Calculated properties

## bare p(2×2)-reconstructed Si<sub>0.5</sub>Ge<sub>0.5</sub>(100) surface with buckled dimers, one impact of a neutral 50 eV Ar atom, 75° off-normal incidence, trajectory 1.37 Å from Ge 1.4 Å beneath the top and 1.78 Å from Si 0.9 Å beneath the top, 0 K substrate
r2SCAN molecular dynamics results
remark: not checked against measurements; one trajectory, not a mean
exit angle of the reflected Ar (from the normal): 72 degrees
scattering angle of the reflected Ar (from its incident direction): 33 degrees